Calculated properties

optB86b-vdW gives Mg4SnSiO8 [F-43m] (remark: doubtful) an orientationally averaged effective hole mass (harmonic average) of 3.471 mₑ. LMBJ gives LiLaSe2 [P-3m1] (remark: doubtful) an orientationally averaged effective hole mass (harmonic average) of 0.784 mₑ. PBEsol predicts that Ge2MgS2Te [P3m1] has an orientationally averaged effective hole mass (harmonic average) of 0.453 mₑ, a Hill shear modulus of 26.30 GPa, a Hill-averaged Young's modulus of 67.54 GPa, a c11 of 107.5 GPa and a c12 of 35.67 GPa. optPBE-vdW gives B5PAs2Sb2 [Imm2] an orientationally averaged effective hole mass (harmonic average) of 0.236 mₑ. LDA gives Sn3P4 [P-43m] an orientationally averaged effective hole mass (harmonic average) of 0.353 mₑ. mTASK predicts that ordered Sr0.25Ca0.75O2 [P2] has an orientationally averaged effective hole mass (harmonic average) of 1.632 mₑ. LDA gives Be2Zn3CdSe2S2Te2 [P1] (remark: doubtful) an orientationally averaged effective hole mass (harmonic average) of 0.521 mₑ. HSE06 gives MgPdO3 [R-3] (remark: doubtful) an orientationally averaged effective hole mass (harmonic average) of 3.000 mₑ.